Formula, Space group, Case, Theory, Remark, Result
alpha-quartz SiO2, P3221, "interstitial C, charge +1, spin 1/2, about C1 symmetry, nucleus: O with 2 Si at 1.58 to 1.63 Å, 3.57 Å from the atom with the most spin", HSE06 hybrid DFT, "a lower, rearranged state exists", net p spin on the atom (in its PAW sphere) 0.022 electrons
"substitutional hydrogen on an oxygen site, H_O, in amorphous indium gallium zinc oxide (In:Ga:Zn = 2:3:1)", -, mean of the values at the individual sites, HSE06 (relaxed in HSE06), "a learned potential made the glass; not checked against measurements; leaves out levels buried in the valence band, so may be too shallow; some of its traps are shallow in r2SCAN, and may ionise in a larger cell", filled Kohn-Sham defect level relative to the conduction band minimum (charge -1) -1.16 eV
RuSi, Pm-3m, "free-standing 0.62 nm thick (110) film, 3 atomic layers, 300 K, current along [001]", r2SCAN meta-GGA, not checked against measurements, ballistic conductance per width (Fermi level shifted by -0.2 eV) 7.82 G₀/nm; ballistic conductance per width (Fermi level shifted by -0.1 eV) 7.48 G₀/nm; ballistic conductance per width (Fermi level shifted by +0.1 eV) 7.89 G₀/nm; ballistic conductance per width (Fermi level shifted by +0.2 eV) 7.62 G₀/nm
a-InZnO (In:Zn = 5:1), -, "O atom (bonded to 3 In and 1 Zn; 3.76 Å from the defect) at an O vacancy (charge +2; the missing O was bonded to 2 In and 1 Zn; nearest metals In at 1.9 Å, Zn at 2.0 Å, In at 2.2 Å, In at 3.0 Å and In at 3.2 Å)", HSE06 on r2SCAN geometries, such values missed their lab check; a learned potential made the glass; the structure isn't a minimum in HSE06, quadrupole coupling C_Q of ¹⁷O 1.88 MHz